At the r2SCAN level, tetragonal WSi2 [#139] (C11b-type, stress-relaxed [001] tensile test, constant hydrostatic P = 4 GPa, stress and strain referenced to the unstretched crystal at P) (remark: past the first instability in r2SCAN) shows a volume change at 10% tensile strain of 6.3 %, a volume change at 12.5% tensile strain of 7.8 %, a volume change at 15% tensile strain of 9.4 %, a volume change at 17.5% tensile strain of 11.0 %, a volume change at 20% tensile strain of 12.7 % and a volume change at 22.5% tensile strain of 14.2 %.

According to ωB97M-V//PBE0-D3(BJ), the gas-phase reaction ZrCl4(NCMe) → ZrCl4 + MeCN (NCMe: acetonitrile) (remark: not checked against measurements) has an enthalpy of bond dissociation at 298 K of 67.4 kJ/mol, a Gibbs free energy of reaction at 298 K and 1 bar of 28 kJ/mol, a Gibbs free energy of reaction at 500 K and 1 bar of -2 kJ/mol and a Gibbs free energy of reaction at 700 K and 1 bar of -30 kJ/mol.

According to optB88-vdW//rev-vdW-DF2, Br–Si bond scission of SiBr* to Br* + Si* over W(110) (remark: the same calculation in rev-vdW-DF2 missed its lab check; the saddle is mainly another motion than the bond's breaking) has an E_a from the adsorbed reactant of 0.29 eV.

According to scalar-relativistic r²SCAN, an isolated pair of neutral Ti and Sb atoms (lowest electronic state found) has a HOMO level at 2 Å separation of -4.55 eV, a HOMO level at 2.2 Å separation of -4.48 eV and a HOMO level at 2.4 Å separation of -4.27 eV.

According to r²SCAN-D4/SMD//B3LYP-D4 with no outer waters, the aqueous conversion of [TiO(C2H4O2)(H2O)4]²⁺ (distorted octahedral, singlet, ligand bound by 1 carboxyl O, protonated at carboxyl O) to [Ti(C2H4O2)(OH)2(H2O)3]²⁺ (octahedral, singlet, ligand bound by 1 carboxyl O, protonated at carboxyl O) (balanced by liquid water; ligand, in any protonation state: acetate) (remark: not checked against measurements) has a ΔG°(25 °C) of -2.7 kJ/mol.

According to PBEsol (partly with r²SCAN force constants) + T-matrix and Boltzmann transport, Ta_Ga in rhombohedral ZnInGaO4 [#160] (ordered structure, charge state +2, phonon-carrier scattering neglected, defect concentration 1×10²⁰ cm⁻³, directionally averaged) (remark: the same calculation in r2SCAN missed its lab check on dopants that give free carriers; the real, disordered material conducts heat much less well) has a phonon thermal conductivity at 300 K with the defect's mass mismatch but unchanged force constants of 20.3 W/(m K).

At the PW6B95-D3(BJ)//ωB97X-D3(BJ) level, the gas-phase addition reaction of MoO2Cl2 with NH3 giving Mo(NH2O)(OH)Cl2 (remark: not checked against measurements; spin-contaminated; part of the path wasn't followed, so the barrier may be higher) shows an enthalpy of the singlet transition state for step 2 of 2 relative to the separated reactants at 298 K of 309.1 kJ/mol.

According to ωB97M-V without VV10//ωB97X-D3(BJ), gaseous MoMe6 (name: hexamethylmolybdenum) has a permanent dipole moment of 1.15 D.